When a cubic FeRhCoGa(1 1 0) slab (No. 216) (film 4.1 angstroms in thickness) is calculated with optPBE-vdW, the workfunction is 4.83 eV.
When a cubic RuCoGaGe(1 1 0) slab (No. 216) (film 4.2 angstroms in thickness) is calculated with HSEsol, the workfunction is 4.83 eV.
We ran DFT (r2SCAN) on a tetragonal BaAgGaGe2(1 0 0) slab (No. 119) (film 6.9 angstroms in thickness) and found that its workfunction is 3.70 eV.
We ran hybrid DFT (HSE06) on a slab cut parallel to the (110) plane of NiAlP (ca. 12 Å thick, in the ordered crystal's own setting) and found that its workfunction is 4.29 eV.
We ran DFT-PBEsol on an orthorhombic PtSnSe(1 0 0) slab (No. 29) (film 12.5 angstroms in thickness) and found that its workfunction is 4.70 eV.
We ran DFT (r2SCAN) on a slab cut parallel to the (100) plane of TaNb8 (~10 Å thick, outermost Nb replaced by Hf) and found that its workfunction is 3.41 eV.
When an orthorhombic Rh2Si(1 0 0) slab (No. 62) (film 8.0 angstroms in thickness) is calculated with DFT (r2SCAN), the workfunction is 4.42 eV.
When the (100) surface of V7Ge (I4/mmm) (4.2 Å film) is calculated with hybrid DFT (HSE06), the workfunction is 4.31 eV.
We ran hybrid DFT (HSE06) on a monoclinic W2Mo8Cr(0 0 1) slab (No. 12) (film 13.4 angstroms in thickness) and found that its workfunction is 3.76 eV.
When a tetragonal PdAuIn2(1 1 0) slab (No. 123) (film 7.0 angstroms in thickness) is calculated with DFT (r2SCAN), the workfunction is 4.51 eV.
We ran hybrid DFT (HSE06) on a tetragonal La3Zn2(0 0 1) slab (No. 139) (film 9.5 angstroms in thickness) and found that its workfunction is 2.69 eV.
We ran DFT (r2SCAN) on a rhombohedral Ta2Nb2C3(10-11) slab (No. 166) (film 10.7 angstroms in thickness) (remark: doubtful: the cells may differ in a second way, such as a distortion that only some of them made, so their differences needn't come from the stated change) and found that its workfunction is 4.45 eV.
When a tetragonal Hf4NbZn5(1 0 1) slab (No. 123) (film 9.8 angstroms in thickness) is calculated with DFT (r2SCAN), the workfunction is 4.03 eV.
When a 2D sheet of hexagonal ZnIn2S4 (No. 186) (1-layer-thick film) is calculated with DFT (LDA) (remark: doubtful), the workfunction is 6.78 eV.
We ran HSE12s on a hexagonal CoCuSn2(11-20) slab (No. 187) (film 8.0 angstroms in thickness) (remark: doubtful) and found that its workfunction is 4.56 eV.
We ran DFT-PBEsol on a slab cut parallel to the (010) plane of SrAg2In5 (slab thickness of about 12 Å, indexed in the ordered cell, In atoms nearest the surface replaced with Ga) and found that its workfunction is 4.13 eV.
We ran hybrid DFT (HSE06) on a tetragonal TiNb7(1 0 0) slab (No. 139) (film 6.9 angstroms in thickness) and found that its workfunction is 4.79 eV.
We ran DFT (r2SCAN) on a slab cut parallel to the (111) plane of Cu3Sn (~9 Å thick, outermost Sn replaced by Al) and found that its workfunction is 4.84 eV.
When an orthorhombic Ti5Nb(1 1 0) slab (No. 38) (film 7.8 angstroms in thickness) is calculated with MS0, the workfunction is 3.59 eV.
When a monoclinic NiAuSn3(1 0 0) slab (No. 14) (film 13.1 angstroms in thickness) is calculated with hybrid DFT (HSE06), the workfunction is 4.48 eV.
When a rhombohedral Y2PTe(11-20) slab (No. 166) (film 6.1 angstroms in thickness) is calculated with hybrid DFT (HSE06), the workfunction is 3.18 eV.
When an orthorhombic Ti5VGa6(0 0 1) slab (No. 71) (film 17.5 angstroms in thickness) is calculated with BLYP, the workfunction is 3.36 eV.
We ran HISS on an orthorhombic Mg3Y2Co2(1 0 0) slab (No. 65) (film 5.6 angstroms in thickness) and found that its workfunction is 3.52 eV.
We ran DFT (LDA) on a neutral P-on-Si antisite in a sheet of SiP (64-atom cell) and found that its workfunction is 4.37 eV.
When a tetragonal ZrPd2Ag(1 1 0) slab (No. 123) (film 9.7 angstroms in thickness) is calculated with vdW-DF-cx, the workfunction is 4.11 eV.
When a tetragonal MgMnAu2(1 1 0) slab (No. 123) (film 6.8 angstroms in thickness) is calculated with mBEEF, the workfunction is 4.36 eV.
We ran DFT-PBEsol on the (11-20) surface of LaPdGaAl (R3m) (8.5 Å film) and found that its workfunction is 3.81 eV.
We ran mBEEF on the (101) surface of PtPd2Al (I4/mcm) (6.7 Å film) and found that its workfunction is 5.06 eV.
We ran DFT-PBEsol on a neutral vacancy on the Sb sublattice (site 1 of 4) in a sheet of ordered Sb2Se1.5Te1.5 (20-atom supercell) (remark: doubtful) and found that its workfunction is 4.53 eV.
We ran DFT-PBEsol on a hexagonal Ti2Ta(10-11) slab (No. 191) (film 4.5 angstroms in thickness) (remark: doubtful: a label or description may not fit the structure that was computed) and found that its workfunction is 4.44 eV.
We ran DFT (LDA) on a tetragonal La2Ni4P3(1 0 0) slab (No. 119) (film 7.9 angstroms in thickness) and found that its workfunction is 3.89 eV.
We ran MS-PBEl on a (010) film of SrLa5Ag6 (about 8 Å thick ({110} on the underlying cubic axes), with Cu for the outermost Ag) and found that its workfunction is 2.59 eV.